compound, space group, system, functional, net Bader charge [e], closest Ca-O contact [Å]
CaO, Fm-3m, "(211) surface, 15.6 Å slab, with a stepped cut in a cell of 6.78 × 8.30 Å, for the outermost Ca atom", DFT-r2SCAN, 1.47, 2.104